Relaxed structures from a DFT study of interstitial O near the interface of amorphous HfO2 on amorphous InGaZnO4

They can include metastable forms and reference structures, such as a clean host or a free molecule. Learned potentials proposed many of the starting structures, and made any amorphous part.

A periodic cell (Ga20Hf40In20O161Zn20, net moment 2 μB), relaxed in r2SCAN:
261
Lattice="11 0 0 0 11 0 0 0 26.3517" pbc="T T T"
O 7.884 1.079 0.074
O 6.052 8.443 0.062
In 1.694 9.358 0.244
O 4.389 5.75 0.324
O 5.176 0.132 0.468
O 3.427 8.317 0.588
Ga 0.889 4.337 0.727
O 10.361 5.599 0.817
In 9.587 2.151 0.904
Zn 5.204 2.053 0.999
O 0.19 7.963 1.132
O 7.228 5.501 1.534
O 7.638 9.806 1.518
Zn 6.948 7.544 1.564
In 4.824 9.607 1.807
In 1.882 1.068 1.943
O 0.669 2.8 1.942
In 9.688 9.508 1.874
O 0.709 10.321 1.851
O 1.81 5.387 1.986
In 3.592 6.641 2.037
Zn 7.253 0.618 2.099
O 3.647 2.184 2.24
Ga 9.011 5.538 2.176
O 8.735 7.465 2.321
O 6.574 2.463 2.417
Ga 0.667 6.796 2.511
O 9.219 3.704 2.595
Zn 6.167 4.293 2.602
O 9.187 0.942 2.696
O 5.309 7.796 2.724
O 3.184 10.468 2.812
O 2.027 7.856 3.104
Zn 3.226 3.782 3.208
O 4.653 5.192 3.251
O 5.871 10.845 3.419
O 10.437 5.951 3.621
Ga 1.631 9.622 3.594
Zn 4.257 0.943 3.738
Zn 8.158 2.526 3.808
In 0.103 3.848 3.756
O 10.255 9.24 3.932
O 1.182 0.54 4.116
O 7.617 5.785 4.472
In 9.01 7.542 4.524
In 10.144 0.335 4.586
O 1.934 4.063 4.622
In 5.66 6.866 4.582
O 4.522 3.212 4.844
Ga 6.774 10.207 4.888
O 7.106 8.435 4.979
O 3.578 6.692 5.125
O 10.264 2.589 5.179
O 8.192 0.368 5.291
O 7.247 2.926 5.444
O 1.98 9.335 5.476
O 3.731 1.217 5.563
In 3.502 4.747 5.852
Ga 7.261 4.681 5.918
Zn 5.426 2.102 6.113
In 1.883 0.49 6.162
Ga 2.945 7.961 6.241
O 5.636 5.49 6.37
O 5.99 10.993 6.393
O 9.829 7.487 6.48
O 10.882 10.696 6.537
Zn 0.307 8.753 6.771
Ga 10.607 3.046 6.926
O 4.649 8.448 6.86
Ga 7.717 0.996 7.012
O 0.011 4.754 7.473
O 8.262 4.918 7.479
O 1.724 7.422 7.509
Ga 4.792 10.148 7.503
Ga 9.694 6.087 7.618
O 0.937 1.897 7.655
O 9.148 2.176 7.749
Zn 5.568 6.929 7.692
O 6.367 2.152 7.828
O 3.087 4.399 7.829
O 3.055 10.688 7.791
O 8.38 10.686 8.191
Zn 1.61 5.636 8.264
In 10.345 0.414 8.473
O 7.185 7.268 8.695
In 7.767 3.431 8.929
O 0.522 9.564 8.889
Zn 2.033 2.322 9.142
O 5.651 10.395 9.124
O 4.502 6.421 9.294
In 7.537 9.185 9.252
Ga 2.299 9.977 9.324
Ga 4.17 4.523 9.393
O 10.237 6.669 9.359
Zn 5.504 1.385 9.47
O 3.945 2.631 9.625
O 3.587 8.886 10.046
O 6.07 4.461 10.074
Ga 10.849 8.339 10.098
O 2.37 5.436 10.224
O 7.141 1.95 10.34
O 2.141 0.457 10.355
O 10.072 1 10.443
In 6.324 6.582 10.548
O 8.945 3.967 10.622
Ga 3.135 7.146 10.586
O 9.229 9.054 10.627
Ga 9.592 5.682 10.8
O 1.363 2.786 10.943
Ga 4.934 9.836 10.992
O 1.351 7.927 11.098
O 6.468 8.744 11.098
O 5.065 0.669 11.337
In 8.306 0.625 11.376
Zn 0.619 0.613 11.572
In 3.353 1.84 11.594
O 8.16 6.446 11.645
Zn 6.779 3.367 11.733
Ga 1.692 4.417 11.707
O 10.953 5.191 11.93
O 4.544 6.801 11.946
O 3.523 3.932 12.14
In 9.838 3.222 12.454
In 8.571 8.455 12.576
O 0.21 9.948 12.563
O 4.321 9.565 12.759
O 7.927 2.163 12.904
Ga 4.472 5.24 12.907
Ga 1.016 8.335 12.971
O 8.014 10.497 13.039
O 10.786 1.568 13.203
O 6.197 4.552 13.172
O 2.655 1.017 13.353
O 1.988 6.692 13.442
O 10.364 7.481 13.385
Zn 5.512 8.259 13.4
O 1.195 3.929 13.599
Zn 7.758 5.811 13.741
O 7.197 7.641 13.866
O 9.37 4.597 14.003
Zn 10.273 10.734 13.979
Hf 0.198 5.725 14.141
Zn 3.278 10.319 14.167
Hf 1.431 2.128 14.477
Hf 7.41 0.974 14.625
O 4.243 5.511 14.734
O 1.857 8.879 14.696
O 5.647 2.262 15.054
Hf 2.977 7.133 15.248
O 4.691 8.239 15.221
Hf 5.671 4.238 15.398
O 8.963 10.889 15.392
O 0.672 0.329 15.508
O 8.417 2.366 15.722
O 7.332 5.232 15.707
O 6.077 10.838 15.709
O 2.88 2.628 15.844
O 1.63 5.663 15.82
O 0.08 2.808 15.919
O 10.179 6.028 15.918
O 3.352 10.732 16.064
Hf 9.187 4.267 16.204
Hf 4.524 1.271 16.52
Hf 9.997 1.171 16.571
Hf 5.824 9.034 16.72
Hf 1.306 9.753 16.71
O 7.512 8.076 16.896
O 2.398 7.875 17.102
O 10.803 8.277 17.105
O 5.365 4.264 17.321
Hf 0.595 6.43 17.44
Hf 1.773 3.371 17.477
O 10.889 4.35 17.642
O 5.072 7.399 17.827
O 10.495 10.619 17.806
O 5.861 1.477 18.018
O 8.305 4.61 17.962
Hf 6.76 6.109 18.103
Hf 9.038 8.774 18.111
O 9.332 1.991 18.292
O 3.473 2.282 18.254
O 2.245 10.281 18.339
O 2.121 5.163 18.535
O 5.118 9.917 18.48
O 7.974 10.427 18.541
O 1.026 2.002 18.651
Hf 3.553 8.51 18.978
Hf 5.228 3.222 19.14
O 8.126 7.19 19.157
Hf 9.844 3.781 19.299
O 10.594 6.143 19.298
Hf 9.681 0.427 19.634
O 1.667 7.786 19.649
Hf 6.323 0.258 19.724
Hf 2.566 0.858 19.672
O 5.845 5.307 19.655
O 9.981 8.963 19.945
O 6.853 2.514 20.153
O 4.571 1.284 20.351
Hf 1.396 5.78 20.358
O 8.644 4.785 20.515
O 0.529 0.179 20.596
O 4.276 7.601 20.602
O 3.015 9.938 20.582
O 9.711 2.209 20.747
O 0.437 4.05 20.711
O 4.166 3.844 20.76
O 8.114 0.191 20.906
Hf 9.268 6.696 20.882
Hf 0.803 9.134 21.006
O 2.282 2.01 21.369
O 5.995 9.934 21.408
Hf 4.687 5.736 21.551
Hf 7.552 3.55 21.724
O 0.17 7.045 21.717
O 7.92 7.849 21.815
Hf 0.394 2.245 21.867
O 2.564 5.96 21.956
O 6.529 5.222 22.237
Hf 4.193 9.254 22.222
Hf 4.14 2.35 22.302
Hf 7.913 9.792 22.372
O 10.071 9.571 22.546
O 2.081 8.718 22.57
O 4.05 0.252 22.815
O 8.976 5.648 22.824
O 6.178 2.441 22.874
O 5.095 7.413 23.033
O 8.748 2.891 23.222
O 4.162 4.302 23.175
O 0.619 0.823 23.438
Hf 1.538 6.991 23.424
O 0.437 3.411 23.5
Hf 7.276 6.744 23.512
O 8.52 0.134 24.008
O 7.261 8.782 24.082
O 3.272 2.136 24.274
Hf 9.723 4.423 24.316
O 3.979 9.294 24.449
Hf 10.408 10.423 24.359
O 6.126 0.325 24.567
Hf 7.341 1.996 24.56
O 0.109 6.037 24.557
O 2.963 6.364 24.646
O 5.909 5.871 24.803
Hf 4.128 0.259 24.853
O 0.621 8.644 24.873
Hf 1.214 2.068 24.999
Hf 3.997 4.359 25.144
O 8.5 6.381 25.208
Hf 4.599 7.447 25.238
O 8.252 3.618 25.553
O 5.566 3.096 25.736
Hf 10.169 7.271 25.841
Hf 7.288 10.041 25.772
O 10.796 0.803 25.899
O 10.757 3.348 25.896
O 9.303 9.252 25.887
O 2.267 3.699 25.995
O 2.385 0.411 26.104
Zn 6.891 4.868 26.116

A periodic cell (Ga20Hf40In20O161Zn20, charge -2), relaxed in r2SCAN:
261
Lattice="11 0 0 0 11 0 0 0 26.3517" pbc="T T T"
O 7.947 1.119 0.024
O 6.069 8.428 0.064
In 1.705 9.365 0.249
O 4.34 5.755 0.287
O 5.24 0.101 0.468
O 3.412 8.281 0.574
Ga 0.841 4.314 0.711
O 10.319 5.583 0.723
In 9.666 2.043 0.952
Zn 5.303 2.04 1.081
O 0.142 7.96 1.127
O 7.262 5.436 1.479
Zn 6.921 7.431 1.54
O 7.68 9.838 1.498
In 4.85 9.542 1.776
O 0.71 10.32 1.82
O 0.728 2.733 1.899
In 9.693 9.487 1.879
In 1.961 1.034 2
O 1.694 5.376 1.985
In 3.544 6.549 2.049
Ga 9.035 5.479 2.117
Zn 7.276 0.591 2.236
O 8.704 7.409 2.35
O 3.781 2.037 2.364
O 6.687 2.47 2.462
O 9.352 3.67 2.546
Ga 0.621 6.811 2.511
O 9.236 0.884 2.719
O 5.3 7.737 2.694
O 3.184 10.35 2.797
Zn 6.369 4.342 2.85
O 2.011 7.82 3.083
O 4.668 5.172 3.165
O 5.895 10.702 3.445
Zn 3.699 3.522 3.54
O 10.433 5.905 3.624
Ga 1.592 9.566 3.604
In 0.329 3.847 3.729
Zn 4.257 0.672 3.844
Zn 8.334 2.567 3.815
O 10.313 9.16 3.911
O 1.184 0.464 4.092
O 7.421 5.494 4.358
In 9.008 7.46 4.503
In 10.162 0.275 4.596
In 5.618 6.804 4.563
O 2.157 3.928 4.652
O 7.11 8.306 4.994
Ga 6.78 10.092 4.952
O 10.434 2.57 5.13
O 3.529 6.681 5.101
O 5.108 3.543 5.155
O 8.24 0.161 5.315
O 3.582 1.259 5.491
O 7.59 2.716 5.543
O 1.944 9.293 5.481
Ga 6.937 4.424 5.862
In 3.6 4.779 5.947
In 1.849 0.467 6.179
Ga 2.933 7.945 6.248
O 5.925 -0.001 6.342
Zn 5.143 1.99 6.255
O 5.642 5.67 6.455
O 9.798 7.446 6.452
O 10.87 10.671 6.547
O 4.624 8.482 6.838
Zn 0.284 8.722 6.775
Ga 7.717 1.178 6.854
Ga 10.622 3.05 6.899
O 10.952 4.772 7.449
O 8.128 4.899 7.408
O 1.707 7.429 7.526
Ga 4.768 10.167 7.513
Ga 9.561 6.045 7.588
O 0.924 1.891 7.677
Zn 5.608 7.056 7.74
O 6.324 2.207 7.79
O 9.182 2.215 7.754
O 3.031 10.698 7.807
O 3.033 4.429 7.873
O 8.304 10.799 8.155
Zn 1.536 5.646 8.272
In 10.284 0.434 8.47
O 7.223 7.34 8.738
In 7.743 3.461 8.9
O 0.505 9.593 8.895
O 5.615 10.399 9.124
Zn 2.014 2.331 9.167
In 7.504 9.289 9.247
O 4.483 6.474 9.291
O 10.212 6.668 9.318
Ga 2.285 9.997 9.345
Ga 4.141 4.566 9.417
Zn 5.489 1.392 9.463
O 3.917 2.675 9.643
O 6.035 4.513 10.104
Ga 10.824 8.341 10.067
O 3.573 8.918 10.076
O 7.136 2.019 10.314
O 2.371 5.449 10.254
O 2.143 0.483 10.371
O 10.036 1.003 10.462
O 8.952 3.998 10.594
In 6.308 6.635 10.553
Ga 3.131 7.174 10.591
O 9.219 9.068 10.612
Ga 9.585 5.709 10.783
O 1.311 2.792 10.971
O 1.318 7.929 11.08
O 6.469 8.803 11.126
Ga 4.894 9.879 11.094
In 8.233 0.665 11.35
O 5.1 0.692 11.394
Zn 0.606 0.665 11.564
In 3.394 1.833 11.597
O 8.15 6.454 11.647
Zn 6.738 3.387 11.711
Ga 1.682 4.419 11.717
O 10.944 5.223 11.927
O 4.543 6.776 11.933
O 3.495 3.913 12.191
In 9.821 3.238 12.413
In 8.519 8.473 12.539
O 0.256 9.999 12.574
O 4.186 9.431 12.776
O 7.898 2.19 12.902
Ga 4.463 5.236 12.9
Ga 1.011 8.366 12.952
O 8.056 10.534 13.038
O 10.754 1.604 13.227
O 6.186 4.552 13.19
O 2.645 1.045 13.361
O 1.974 6.726 13.433
O 10.347 7.522 13.369
Zn 5.475 8.243 13.438
O 1.174 3.963 13.611
Zn 7.75 5.828 13.72
O 7.183 7.655 13.866
Zn 10.215 10.75 13.931
O 9.36 4.614 13.989
Hf 0.181 5.763 14.116
Zn 3.27 10.341 14.15
Hf 1.413 2.151 14.46
Hf 7.398 1.004 14.612
O 4.235 5.535 14.73
O 1.824 8.887 14.729
O 5.637 2.284 15.065
Hf 2.964 7.165 15.242
O 4.687 8.24 15.299
Hf 5.663 4.264 15.39
O 8.942 10.902 15.389
O 0.664 0.353 15.507
O 8.412 2.385 15.706
O 7.326 5.25 15.703
O 6.067 10.858 15.709
O 2.869 2.643 15.845
O 1.625 5.69 15.81
O 0.074 2.826 15.926
O 10.173 6.048 15.908
O 3.337 10.756 16.055
Hf 9.187 4.285 16.181
Hf 9.991 1.179 16.547
Hf 4.515 1.286 16.52
Hf 5.835 9.057 16.735
Hf 1.307 9.777 16.694
O 7.515 8.069 16.891
O 2.398 7.884 17.117
O 10.8 8.294 17.095
O 5.367 4.296 17.323
Hf 0.595 6.451 17.423
Hf 1.768 3.384 17.468
O 10.89 4.372 17.638
O 10.492 10.633 17.788
O 8.306 4.612 17.943
O 5.095 7.43 17.878
O 5.866 1.503 18.019
Hf 6.755 6.124 18.093
Hf 9.037 8.78 18.098
O 9.32 1.986 18.271
O 3.474 2.298 18.255
O 2.246 10.303 18.338
O 2.12 5.176 18.528
O 5.107 9.954 18.482
O 7.956 10.424 18.519
O 1.023 2.027 18.657
Hf 3.552 8.534 18.983
Hf 5.236 3.246 19.141
O 8.13 7.202 19.156
Hf 9.841 3.764 19.272
O 10.595 6.182 19.282
Hf 9.694 0.42 19.618
Hf 6.327 0.28 19.716
Hf 2.567 0.875 19.674
O 5.844 5.327 19.654
O 1.671 7.808 19.659
O 9.981 9.014 19.924
O 6.861 2.551 20.163
Hf 1.386 5.793 20.342
O 4.579 1.303 20.355
O 8.639 4.783 20.472
O 0.543 0.189 20.586
O 4.273 7.623 20.61
O 3.027 9.964 20.585
O 9.741 2.199 20.705
O 0.415 4.074 20.711
O 4.163 3.859 20.753
O 8.119 0.196 20.888
Hf 9.263 6.678 20.869
Hf 0.796 9.152 21.004
O 2.282 2.027 21.376
O 6.002 9.943 21.4
Hf 4.679 5.753 21.544
Hf 7.571 3.589 21.737
O 0.156 7.051 21.704
O 7.941 7.844 21.817
Hf 0.387 2.263 21.874
O 2.558 5.968 21.936
O 6.515 5.244 22.23
Hf 4.198 9.272 22.232
Hf 4.151 2.366 22.302
Hf 7.917 9.788 22.354
O 10.097 9.561 22.523
O 2.086 8.733 22.562
O 4.072 0.272 22.824
O 8.943 5.59 22.787
O 6.207 2.468 22.876
O 5.085 7.426 23.031
O 8.845 2.84 23.142
O 4.161 4.308 23.168
O 0.627 0.826 23.425
Hf 1.536 7.001 23.405
O 0.472 3.419 23.508
Hf 7.259 6.755 23.522
O 8.55 0.138 23.958
O 7.236 8.815 24.06
O 3.276 2.147 24.273
Hf 9.726 4.423 24.289
Hf 10.425 10.405 24.343
Hf 7.438 1.959 24.499
O 0.102 6.04 24.51
O 3.995 9.319 24.459
O 6.154 0.35 24.562
O 2.953 6.373 24.613
O 5.907 5.889 24.812
Hf 4.162 0.283 24.871
O 0.644 8.644 24.864
Hf 1.219 2.05 25.001
Hf 3.953 4.353 25.14
O 8.507 6.462 25.147
Hf 4.587 7.444 25.246
O 8.152 3.698 25.364
O 5.481 3.11 25.812
Hf 10.172 7.282 25.8
O 9.303 9.257 25.839
Hf 7.29 10.057 25.788
O 10.839 0.746 25.882
O 10.695 3.291 25.887
O 2.211 3.72 25.959
O 2.431 0.427 26.124
Zn 6.742 4.753 26.145

A periodic cell (Ga20Hf40In20O161Zn20, charge -1, net moment 1 μB), relaxed in r2SCAN:
261
Lattice="11 0 0 0 11 0 0 0 26.3517" pbc="T T T"
O 7.891 1.093 0.057
O 6.052 8.45 0.06
In 1.695 9.366 0.246
O 4.385 5.758 0.325
O 5.177 0.135 0.46
O 3.429 8.324 0.589
Ga 0.886 4.346 0.723
O 10.36 5.609 0.811
In 9.587 2.156 0.903
Zn 5.213 2.056 0.994
O 0.19 7.975 1.127
O 7.229 5.507 1.537
O 7.643 9.821 1.51
Zn 6.948 7.549 1.565
In 4.827 9.618 1.81
O 0.705 10.332 1.846
In 1.882 1.075 1.948
O 0.675 2.808 1.937
In 9.685 9.519 1.874
O 1.811 5.402 1.97
In 3.595 6.649 2.046
Zn 7.259 0.625 2.113
O 3.652 2.183 2.23
Ga 9.012 5.552 2.176
O 8.742 7.478 2.313
O 6.589 2.479 2.383
Ga 0.668 6.805 2.503
O 9.233 3.716 2.583
Zn 6.178 4.3 2.626
O 9.196 0.956 2.701
O 5.311 7.808 2.723
O 3.182 10.474 2.811
O 2.025 7.868 3.095
Zn 3.239 3.782 3.196
O 4.655 5.199 3.248
O 5.866 10.857 3.421
O 10.442 5.96 3.616
Ga 1.624 9.631 3.597
Zn 4.25 0.949 3.747
Zn 8.172 2.538 3.789
In 0.11 3.856 3.756
O 10.264 9.255 3.93
O 1.185 0.547 4.118
O 7.628 5.814 4.459
In 9.021 7.556 4.521
In 10.146 0.349 4.601
O 1.945 4.081 4.599
In 5.666 6.896 4.59
O 4.519 3.199 4.831
Ga 6.776 10.226 4.889
O 7.121 8.457 4.965
O 3.577 6.703 5.101
O 10.282 2.596 5.182
O 8.192 0.387 5.3
O 7.239 2.97 5.382
O 1.982 9.338 5.47
O 3.732 1.226 5.572
In 3.52 4.756 5.83
Ga 7.276 4.702 5.902
Zn 5.451 2.117 6.105
In 1.89 0.488 6.173
Ga 2.951 7.965 6.233
O 5.647 5.509 6.35
O 5.986 10.994 6.389
O 9.841 7.488 6.474
O 10.888 10.698 6.542
O 4.666 8.444 6.828
Zn 0.314 8.756 6.79
Ga 10.616 3.043 6.936
Ga 7.716 0.975 7.041
O 0.022 4.757 7.464
O 8.273 4.922 7.466
O 1.733 7.422 7.501
Ga 4.805 10.135 7.513
Ga 9.705 6.088 7.614
O 0.946 1.894 7.665
O 9.162 2.166 7.748
Zn 5.569 6.931 7.696
O 6.396 2.162 7.799
O 3.102 4.417 7.799
O 3.057 10.657 7.783
O 8.397 10.659 8.189
Zn 1.624 5.633 8.259
In 10.35 0.411 8.489
O 7.181 7.27 8.705
In 7.766 3.43 8.923
O 0.531 9.559 8.891
O 5.661 10.371 9.117
Zn 2.028 2.291 9.175
O 4.494 6.414 9.273
In 7.506 9.193 9.274
Ga 2.317 9.96 9.333
Ga 4.166 4.516 9.378
O 10.247 6.674 9.35
Zn 5.496 1.36 9.474
O 3.929 2.643 9.624
O 6.068 4.457 10.071
Ga 10.849 8.342 10.105
O 3.606 8.876 10.05
O 2.377 5.414 10.224
O 2.149 0.451 10.347
O 7.162 1.959 10.322
O 10.068 0.976 10.462
O 8.999 3.964 10.578
In 6.313 6.578 10.551
Ga 3.142 7.137 10.589
O 9.226 9.042 10.632
Ga 9.608 5.681 10.789
O 1.333 2.755 10.971
O 1.353 7.916 11.093
O 6.469 8.749 11.13
Ga 4.905 9.838 11.1
In 8.276 0.616 11.367
O 5.087 0.656 11.381
Zn 0.633 0.629 11.583
In 3.394 1.807 11.599
O 8.161 6.419 11.637
Zn 6.731 3.319 11.723
Ga 1.693 4.39 11.707
O 10.964 5.194 11.93
O 4.547 6.732 11.913
O 3.505 3.889 12.171
In 9.83 3.21 12.423
In 8.537 8.432 12.564
O 0.253 9.96 12.575
O 4.191 9.391 12.775
O 7.913 2.152 12.906
Ga 4.465 5.205 12.903
Ga 1.029 8.336 12.969
O 8.062 10.492 13.051
O 10.762 1.571 13.226
O 6.189 4.514 13.175
O 2.636 1.004 13.352
O 1.989 6.692 13.443
O 10.364 7.484 13.368
Zn 5.486 8.215 13.449
O 1.189 3.928 13.609
Zn 7.756 5.781 13.715
O 7.187 7.606 13.866
Zn 10.232 10.72 13.949
O 9.373 4.584 13.992
Hf 0.198 5.726 14.124
Zn 3.281 10.308 14.153
Hf 1.42 2.12 14.468
Hf 7.409 0.975 14.626
O 4.246 5.51 14.728
O 1.83 8.857 14.734
O 5.644 2.259 15.067
Hf 2.973 7.134 15.254
O 4.692 8.214 15.303
Hf 5.67 4.237 15.398
O 8.953 10.882 15.404
O 0.663 0.325 15.516
O 8.418 2.362 15.722
O 7.336 5.217 15.697
O 6.071 10.833 15.711
O 2.875 2.62 15.844
O 1.635 5.656 15.825
O 0.084 2.805 15.931
O 10.183 6.024 15.909
O 3.34 10.73 16.053
Hf 9.189 4.266 16.193
Hf 4.514 1.263 16.517
Hf 9.997 1.163 16.566
Hf 5.833 9.037 16.743
Hf 1.306 9.749 16.701
O 7.517 8.061 16.902
O 2.397 7.861 17.123
O 10.799 8.273 17.109
O 5.37 4.284 17.328
Hf 0.594 6.428 17.433
Hf 1.767 3.369 17.468
O 10.887 4.353 17.645
O 10.485 10.615 17.812
O 5.092 7.41 17.886
O 5.857 1.484 18.018
O 8.309 4.609 17.958
Hf 6.756 6.111 18.111
Hf 9.037 8.77 18.113
O 9.329 1.986 18.291
O 3.47 2.285 18.253
O 2.246 10.282 18.338
O 2.119 5.159 18.539
O 5.103 9.935 18.49
O 7.959 10.417 18.54
O 1.024 2.004 18.654
Hf 3.55 8.513 18.983
Hf 5.223 3.227 19.137
O 8.128 7.19 19.166
Hf 9.838 3.779 19.293
O 10.595 6.15 19.3
Hf 9.679 0.426 19.632
Hf 6.318 0.265 19.721
Hf 2.562 0.859 19.667
O 5.848 5.306 19.67
O 1.669 7.79 19.664
O 9.979 8.964 19.949
O 6.85 2.52 20.15
O 4.567 1.289 20.353
Hf 1.393 5.78 20.355
O 8.645 4.787 20.516
O 0.526 0.182 20.596
O 4.27 7.609 20.619
O 3.009 9.944 20.588
O 9.71 2.208 20.744
O 0.43 4.053 20.713
O 4.16 3.849 20.76
O 8.111 0.194 20.903
Hf 9.268 6.699 20.883
Hf 0.801 9.138 21.009
O 2.279 2.013 21.367
O 5.992 9.939 21.411
Hf 4.685 5.74 21.554
Hf 7.546 3.558 21.721
O 0.167 7.048 21.721
O 7.92 7.853 21.818
Hf 0.391 2.249 21.864
O 2.56 5.96 21.956
O 6.527 5.228 22.244
Hf 4.191 9.256 22.224
Hf 4.136 2.354 22.299
Hf 7.911 9.797 22.37
O 10.073 9.574 22.546
O 2.08 8.721 22.575
O 4.048 0.257 22.814
O 8.973 5.654 22.824
O 6.175 2.446 22.867
O 5.095 7.419 23.039
O 8.747 2.898 23.215
O 4.161 4.308 23.175
O 0.618 0.828 23.436
Hf 1.537 6.993 23.422
O 0.434 3.416 23.498
Hf 7.274 6.753 23.516
O 8.521 0.142 23.997
O 7.258 8.792 24.081
O 3.269 2.14 24.271
Hf 9.721 4.431 24.312
O 3.978 9.301 24.45
Hf 10.406 10.428 24.357
O 6.126 0.334 24.563
Hf 7.343 2.003 24.556
O 0.107 6.042 24.556
O 2.963 6.37 24.645
O 5.909 5.878 24.808
Hf 4.128 0.266 24.851
O 0.622 8.65 24.873
Hf 1.212 2.073 24.997
Hf 3.995 4.369 25.144
O 8.498 6.396 25.206
Hf 4.599 7.454 25.244
O 8.245 3.635 25.54
O 5.562 3.103 25.729
Hf 10.169 7.281 25.839
Hf 7.287 10.052 25.776
O 10.796 0.809 25.895
O 10.752 3.353 25.894
O 9.302 9.261 25.878
O 2.263 3.707 25.989
O 2.385 0.417 26.101
Zn 6.881 4.869 26.125
